First-principles data

## clean Ge(111)-2×2 with adatoms, reaction GeH4(g) → GeH3* + H* (dissociative adsorption; GeH3 goes to the Ge rest atom and H to the Ge adatom) at an adatom and the nearest rest atom (bare Ge and bare Ge), 1.66 nm² cell
transition-state theory on RPBE//r2SCAN+rVV10 results
remark: r2SCAN+rVV10 missed its lab check on barriers
log10(rate/s⁻¹) per free site from the gas at 1 Torr, 300 °C: -7.7
log10(rate/s⁻¹) per free site from the gas at 1 Torr, 400 °C: -6.2
log10(rate/s⁻¹) per free site from the gas at 1 Torr, 500 °C: -5.0

## chlorine-terminated Si(110) surface, reaction SiH3(g) + Cl* → SiH3Cl(g) (abstraction by a radical) at a surface Si atom, slab model with a 1.25 nm² lateral cell
transition-state theory on HSE06-D3(BJ)//r2SCAN+rVV10 results
remark: r2SCAN+rVV10 missed its lab check on barriers; a barrierless path may exist; includes the strain of a crowded layer
log10(rate/s⁻¹) per free site from the gas at 1 Torr, 400 °C: 4.0
log10(rate/s⁻¹) per free site from the gas at 1 Torr, 600 °C: 4.1
log10(rate/s⁻¹) per free site from the gas at 1 Torr, 800 °C: 4.2
log10(rate/s⁻¹) per free site from the gas at 1 Torr, 1000 °C: 4.3

## alpha-cristobalite SiO2 (101) surface, single silanol coverage 4.9 /nm², reaction O-Si(nPr)Cl2* + H → O-Si(nPr)Cl* + HCl (ligand's removal by a hydrogen atom; following O-H* + Si(nPr)Cl3 → O-Si(nPr)Cl2* + HCl; the grafted Si is bonded to one O of the surface), slab model with a 1.63 nm² lateral cell
transition-state theory on r2SCAN+rVV10 results
remark: not checked against measurements
log10(rate/s⁻¹) per free site from the gas at 1 Torr, 100 °C: -3.3
log10(rate/s⁻¹) per free site from the gas at 1 Torr, 200 °C: -1.4
log10(rate/s⁻¹) per free site from the gas at 1 Torr, 300 °C: -0.2
log10(rate/s⁻¹) per free site from the gas at 1 Torr, 400 °C: 0.6

## otherwise H-covered Si(001)-2×1 with rebonded SB steps, reaction Si2H6(g) → Si2H5* + H* (dissociative adsorption; Si2H5 goes to the Ge atom and H to the Si atom) at two neighbouring rebonded atoms at a step's foot (bare Si and bare Ge), 4.73 nm² cell
transition-state theory on r2SCAN+rVV10 results
remark: this method missed its lab check on barriers
log10(rate/s⁻¹) per free site from the gas at 1 Torr, 400 °C: 4.7
log10(rate/s⁻¹) per free site from the gas at 1 Torr, 600 °C: 4.1
log10(rate/s⁻¹) per free site from the gas at 1 Torr, 800 °C: 3.8
log10(rate/s⁻¹) per free site from the gas at 1 Torr, 1000 °C: 3.6
log10 k_ads→TS (k in s⁻¹) at 400 °C: 11.8
log10 k_ads→TS (k in s⁻¹) at 600 °C: 11.9

## β-phase Si3N4(0001) with surface group densities of 6.0 nm⁻² (NH2) and 6.0 nm⁻² (NH), reaction N-SiCl3* + NH3 → N-SiCl2(NH2)* + HCl (co-reactant's ligand exchange; following N-H* + SiCl4 → N-SiCl3* + HCl; the grafted Si is bonded to one NH of the surface), slab model with a 1.50 nm² lateral cell
transition-state theory on RPBE//r2SCAN+rVV10 results
remark: r2SCAN+rVV10 missed its lab check on barriers; the products lie above the transition state
log10(rate/s⁻¹) per free site from the gas at 1 Torr, 100 °C: -8.3
log10(rate/s⁻¹) per free site from the gas at 1 Torr, 200 °C: -6.3
log10(rate/s⁻¹) per free site from the gas at 1 Torr, 300 °C: -4.9
log10(rate/s⁻¹) per free site from the gas at 1 Torr, 400 °C: -4.0